CuInSn (P4/nmm) was studied in MACE-MPA-0 (machine-learned potential), where its ΔHf equals 0.0 eV/atom. Within r2SCAN+rVV10, AgAl12Cu3 (Fmmm) is found to have a near-Fermi-level density of states (DOS, window half-width ≈ 0.4 eV) of 0.273 states/eV per atom. rock-salt HfN (Fm-3m) was studied in HISS, where its near-Fermi-level density of states (DOS, window half-width ≈ 0.4 eV) equals 0.249 states/eV per atom. Within BEEF-vdW, F2NiS5Se (P1) (remark: doubtful: it includes the strain energy of another functional's geometry) is found to have a ΔHf of -0.5 eV/atom. Cr2GeSe6V (R3) was studied in DFT (r2SCAN), where its lattice parameter a equals 6.464 Å and its cell parameter along the c axis equals 17.23 Å. Within hybrid DFT (HSE06), a (110)-oriented AlAu5Zn4 surface (P4/mmm) (film thickness 8.9 Å) is found to have a near-Fermi-level density of states (DOS, window half-width ≈ 0.2 eV) of 0.225 states/eV per atom. P4SSc8Se3 (Fmm2) was studied in hybrid DFT (HSE06), where its average volume per atom equals 19 A^3/atom. a (110)-oriented AuCuInTi surface (F-43m) (film thickness 9.0 Å) was studied in EV93, where its E_vac − EF equals 4.0 eV. BaMg2STe2 (Imm2) was studied in PET-OMat-S (machine-learned potential), where its average volume per atom equals 30 A^3/atom. Selenium-site bromine (Br_{Se}) (site 1 of 6) in SSe3TaW (Cm) (substituted fraction x = 1/12) was studied in HSE06+D3(BJ) (remark: doubtful: it includes the strain energy of another functional's geometry), where its ΔE_sub equals -0.6 eV. Within DFT (r2SCAN), As5Ga7P2 (I-4m2) is found to have a theoretical width of the largest electronic gap close to EF of 1.290 eV and a theoretical energy gap between occupied and unoccupied states of 1.290 eV. a (100)-oriented BaFeP2W surface (I-4m2) (film thickness 3.8 Å) was studied in DFT (r2SCAN), where its theoretical band-gap energy equals 0.0 eV.